DFT results

At the DFT-HSE06 level, freestanding 2H-MoS₂ (monolayer, 2% biaxial tensile strain) with one adsorbed F atom (remark: not checked against measurements) shows a binding energy of the free neutral atom to the sheet (positive if bound) of 1.07 eV.
According to DFT-HSE06, an adatom of F on free-standing monolayer WS2 (2H) under 2% biaxial tension (remark: not checked against measurements) has a binding energy of the free neutral atom to the sheet (positive if bound) of 0.98 eV.